Computed values

Within r2SCAN, La5Ir2B6 [R-3m] is found to have a bulk modulus of 87 GPa.
Within r2SCAN, Li4MgZr15N20 [I4/m] is found to have a bulk modulus of 230 GPa.
rhombohedral Ge5Te4I [R-3m] was studied in r2SCAN+rVV10, where its bulk modulus equals 47 GPa.
orthorhombic ReVTa [Imma] was studied in r2SCAN, where its bulk modulus equals 269 GPa.
rhombohedral SnGeO3 [R-3] was studied in r2SCAN+rVV10, where its bulk modulus equals 48 GPa.
Hf2TaPt6 [Cmcm] was studied in r2SCAN, where its bulk modulus equals 220 GPa.
Within r2SCAN+rVV10, hexagonal BeLiSb [P63mc] is found to have a bulk modulus of 59 GPa.
Within r2SCAN, tetragonal Al2BeGd2CaSi2O12 [I41/acd] is found to have a bulk modulus of 177 GPa.
orthorhombic OsTaP [Pnma] was studied in r2SCAN, where its bulk modulus equals 303 GPa.
trigonal Mg6LiB2 [P3m1] was studied in PBEsol, where its bulk modulus equals 49 GPa.
Within PBEsol, cubic SnTa3 [Pm-3n] is found to have a bulk modulus of 193 GPa.
tetragonal Al4Mg [I4/mmm] was studied in r2SCAN, where its bulk modulus equals 78 GPa.